## rhombohedral Ba₃InRhO₆ (R-3c), 600 K
DFT-r2SCAN results
phonon frequency below which 50% of the heat is carried: 60 cm-1
phonon frequency below which 90% of the heat is carried: 174 cm-1

## Na2La2Ti3O10 (I4/mmm), electrons
HSE06 + spin-orbit coupling results
thermoelectric power (TEP) at 300 K with doping of 1e+18 per cubic centimetre: -466 μV K⁻¹
thermoelectric power (TEP) at 300 K with doping of 1e+19 per cubic centimetre: -268 μV K⁻¹
thermoelectric power (TEP) at 300 K with doping of 1e+20 per cubic centimetre: -80 μV K⁻¹

## tetragonal TaVO₄ (I4₁md)
r²SCAN+U results
remark: without LO-TO splitting
top zone-centre optical mode: 853 cm-1

## trigonal BaSr₂S₃ (P-3m1)
r²SCAN+rVV10 results
Ba RMS displacement per axis at 298 K: 0.094 Å
Sr RMS displacement per axis at 298 K: 0.093 Å
S RMS displacement per axis at 298 K: 0.096 Å